DFT results

At the r2SCANh level, Cu16ZnGa6ZrB8S32 (P1) shows an energy of formation of -0.62 eV per atom.
At the r2SCAN+rVV10 level, Li₈Cd₄InSn₂SbTe₁₆ (Pm) shows an energy of formation of -0.61 eV per atom.
At the r2SCAN+rVV10 level, CdSiTe₃ (R3̄) shows an energy of formation of -0.16 eV per atom.
According to r2SCANh, Zn₁₆Ti₁₅WO₄₈ (R3) has an energy of formation of -2.63 eV per atom.
According to r2SCAN+rVV10, Ta₁₄W₁₄O₇₆Te (R3) has an energy of formation of -2.61 eV per atom.
At the r²SCAN level, LiYH₄ (I4₁/a) shows an energy of formation of -0.56 eV per atom.
At the r²SCAN level, DyYGaAlO₆ (P1̄) shows an energy of formation of -3.33 eV per atom.
At the r²SCAN level, Be2Al3PN6 (P31m) shows an energy of formation of -1.33 eV per atom.
At the r2SCAN+rVV10 level, LiCa2ICl3F (P-1) shows an energy of formation of -2.65 eV per atom.
At the r²SCAN level, Be₁₂BC₇ (R3̄) shows an energy of formation of -0.05 eV per atom.
At the r²SCAN level, Ac2Mo3S12 (C2/c) shows an energy of formation of -1.01 eV per atom.
According to GGA-PBEsol, ScMgZrNb₂Al₅ (R3̄m) has an energy of formation of -0.34 eV per atom.
According to r2SCAN+rVV10, GaS (P4₂/m) has an energy of formation of -0.73 eV per atom. In experiments on GaS (P63/mmc), the formation enthalpy is -209.2 kJ/mol (298.15 K).
At the r2SCAN+U level, NiTi₇V₇O₂₄(PO₄) (P1) shows an energy of formation of -2.76 eV per atom.
According to r2SCAN+U+rVV10, MoO₃ (P4/ncc) has an energy of formation of -1.86 eV per atom. Measurements on MoO3 (molybdite, Pnma) find a formation enthalpy of -1.931 eV/atom (298 K).
At the r²SCAN level, Ca₃Si₂Te₆ (P3̄1c) shows an energy of formation of -1.08 eV per atom.